Computed values

compound & symmetry & case & functional & result \\
\hline
B2 cobalt monoaluminide & - & +2.4% [110]/[001] shear strain & HISS & lowest optical phonon frequency at Γ (imaginary shown as negative) 334.8 cm-1 \\
Cd₄Se₃Te & R3m, #160 & - & r2SCAN & unit-cell parameter a 4.413 Å; c lattice constant 43.23 Å; D_calc 5.564 g/cc; mean nearest-neighbour (NN) spacing 2.675 Å \\